Calculated properties

## niobium nitride (Fm-3m), isotropic in-plane tensile strain, (111) orientation, out-of-plane lattice spacing optimized
DFT (r2SCAN) results
remark: in r2SCAN the structure is unstable, or nearly so, even before it's strained
relative volume change at 12% biaxial strain: 9.0 %
relative volume change at 12.9% biaxial strain: 9.0 %
relative volume change at 14% biaxial strain: 8.6 %
relative volume change at 16% biaxial strain: 2.5 %

## hexagonal La2O3 (P-3m1), Ge on La's site next to interstitial H, charge +1, spin 1/2, about Cs symmetry, nucleus: La with 7 O at 2.34 to 2.68 Å, 3.46 Å from the atom with the most spin, mean of 2 alike
hybrid DFT (HSE06) results
remark: this charge is never the stable one; the isotropic part lacks core polarization
smallest-magnitude principal value of the HFC tensor A(¹³⁹La): 15.6 MHz
intermediate-magnitude principal value of the ¹³⁹La hyperfine tensor: 16.0 MHz
eigenvalue of the ¹³⁹La hyperfine interaction tensor with the largest absolute value: 18.4 MHz

## GaAl3P4 (P-43m), interstitial O, an ordered alloy
r²SCAN with HSE06 band edges results
remark: a lower state may be missing
highest stable charge state: 0.00 e
lower limit of the stable charge states: -2 e

## surface step NH3* + I* → NH2* + HI* on an Mo(321) slab carrying 6.3 preadsorbed I atoms per nm², slab cell with a surface area of 1.11 nm²
optB88-vdW//rev-vdW-DF2 results
remark: the same calculation in rev-vdW-DF2 missed its lab check on clean surfaces' barriers; an adsorbed state may be short-lived
activation barrier for the back reaction starting from separately adsorbed products: 0.87 eV

## Mn solute at the Σ9 (221)[1-10] STGB in fcc Rh, substitutional at Rh site, 2.31 solute atoms/nm²
PBEsol + Landauer transport results
remark: the same calculation in r2SCAN missed its lab check on pure metals' clean boundaries; what a magnetic solute adds depends strongly on the functional; may not be converged
change in specific resistance relative to the clean grain boundary: 0.065 fΩ m²
specific resistance (resistance × area): 0.473 fΩ m²
electron reflection coefficient R (mean): 51.5 %
conductance per area from the Landauer formula: 1.089 ×10¹⁵ S/m²

## indium phosphide, Ge substitutional on P (Ge_P), charge 0, spin 1/2, about C1 symmetry, nucleus: P with 4 In at 2.56 to 2.58 Å, 4.19 Å from the atom with the most spin
r²SCAN on HSE06 geometries results
remark: sensitive to the k-mesh
N↑ − N↓ in the atom's Voronoi cell: 0.068 electrons

## amorphous In-Ga oxide (In:Ga = 1:2), Ga atom (with a share of the trapped electrons; neighbours O at 1.85, 1.92 and 1.92 Å; nearest metal In at 2.57 Å; 5.11 Å from the defect) at an O vacancy holding one H (charge -1; as H on metal; the missing O was bonded to 1 In and 3 Ga; nearest metals Ga at 1.4 Å, Ga at 2.0 Å, Ga at 2.3 Å, In at 3.1 Å and Ga at 3.3 Å)
HSE06 ΔSCF on r²SCAN geometries results
remark: not checked against measurements; a learned potential made the glass; metals trap two of the electrons, and in HSE06 such forms are almost never as stable as charge +1; without the cell's charged background, about 0.2 eV higher per unit of positive charge
Ga 2p XPS binding energy shift vs. the mean over Ga atoms in the defect-free film: -0.67 eV

## H-covered Si(001)-2×1 with unrebonded SB steps, reaction SnH4(g) + H* → SnH3* + H2(g) (exchange with a surface group; the molecule's Sn atom gives one of its own H atoms to the leaving group, and takes the surface's) at a surface Si atom at a step's edge, 4.73 nm² cell
transition-state theory on rev-vdW-DF2//r²SCAN+rVV10 results
remark: not checked against measurements
lg(r/s⁻¹) per free surface site, gas → TS, 1 Torr, 400 °C: -7.9
lg(r/s⁻¹) per free surface site, gas → TS, 1 Torr, 600 °C: -5.0
lg(r/s⁻¹) per free surface site, gas → TS, 1 Torr, 800 °C: -3.1
lg(r/s⁻¹) per free surface site, gas → TS, 1 Torr, 1000 °C: -1.8
log₁₀ of the first-order rate constant for reaction from the adsorbed state, in s⁻¹, at 400 °C: 0.1

## beta-gallium oxide (C2/m), Al substitutional on Ga paired with a Hf substitutional on Ga (Al_Ga–Hf_Ga), charge +1, on the Ga site with 6 O at 1.94 to 2.07 Å, atom: Hf with 6 O at 2.01 to 2.16 Å, part of the defect
HSE06 ΔSCF on r²SCAN geometries results
remark: such values missed their lab check, which had only other elements; the frozen core may make Hf's shifts 10 to 20% too large
ΔE_B(Hf 4f) relative to Hf_Ga (q = +1): 0.03 eV

## gas-phase insertion TaH3Cp2 + SiCl2 → TaH2(SiHCl2)Cp2
ωB97X-D3(BJ) results
partial charge on the product's tantalum atom (Hirshfeld scheme): 0.24 e
partial charge on the product's silicon atom (Hirshfeld scheme): 0.17 e

## clean (-111) face of HfO2 in the monoclinic phase, F atom (bonded to C; F-C 1.37 Å) of intact adsorbed hexafluorobutadiene, areal coverage of 0.76 per square nanometer
HSE06 ΔSCF on r²SCAN+rVV10 geometries results
remark: its lab check passed, but had no case like this; at best metastable, as a reacted form is lower
F 1s BE (vs. E_vac of the adsorbate-free surface, one-point calibration to experiment): 691.39 eV

## reaction NiCl2* + H* → NiCl* + HCl* on Ni/Si-terminated NiSi(010) (axes b < a < c)
harmonic transition-state theory on r²SCAN+rVV10//rev-vdW-DF2 results
remark: the same calculation in rev-vdW-DF2 missed its lab check on barriers; the surface itself rearranges
log10(k_f/s⁻¹) at 200 °C, per site at unit coverages: -0.7
log10(k_f/s⁻¹) at 300 °C, per site at unit coverages: 1.8
log10(k_f/s⁻¹) at 400 °C, per site at unit coverages: 3.5
log10 of the reverse reaction rate per site in s⁻¹ at unit coverages and 300 °C: 10.8